Calculated properties

formula; symmetry; system; functional; remark; E_vac − E_VBM [eV]
barium bismuth tantalum oxide Ba2BiTaO6; C2/m, monoclinic; (001) facet, outermost layer half a plane of Bi, subsurface O, from the bulk band edges; HSE06; -; 3.72
SrBeF4; P21/c; (001) surface, ending in F over F, Sr and BeF, from the bulk band edges; r²SCAN; -; 9.29
yttrium ruthenium oxide YRuO4; P2_1/c, monoclinic; (10-1) facet, outermost layer Y, subsurface RuO, from the bulk band edges; HSE06; -; 6.27
rhombohedral Br3Cr; -; (0001) facet, outermost layer 3 Br, subsurface 2 Cr, from the bulk band edges; r2SCAN+U+rVV10; -; 7.05
Dy2O6S; C2/c, monoclinic; (310) facet, outermost layer O, subsurface 4 O, from the bulk band edges; HSE06; 4f levels left out; 8.11
barium manganese iridium oxide BaMnIrO6; P312, trigonal; (0001) facet, outermost layer half a plane of Ba, subsurface 3 O, from the bulk band edges; r2SCAN+U; -; 3.05
As6O24SrZr4; R-3, rhombohedral; (0001) facet, outermost layer Zr, subsurface 3 O and 3 O, from the bulk band edges; HSE06; -; 8.81
Ba2InRuO6; Fm-3m; (100) surface, ending in InRuO4 over O, from the bulk band edges; r²SCAN; -; 5.48
yttrium bismuth oxide YBiO4; C2/c, monoclinic; (021) facet, outermost layer half a plane of O, subsurface O, half a plane of O and O, from the bulk band edges; r²SCAN; -; 6.58
B2O6Zn3; P-1, triclinic; (100) facet, outermost layer half a plane of Zn2O4, subsurface Zn, from the bulk band edges; r²SCAN; -; 7.39
F13KSb4; I-4, tetragonal; (100) facet, outermost layer F, subsurface Sb, F, F, F, F and F, from the bulk band edges; HSE06; -; 8.27
InO3Rh perovskite; -; (001) facet, outermost layer 2 O, subsurface O, from the bulk band edges; r²SCAN; -; 4.86